{"compound": "inverse Heusler Mn2CoSi", "space_group": "F-43m", "method": "r2SCAN + spin-orbit coupling", "magnetic polarization J (spin only) [T]": 0.78}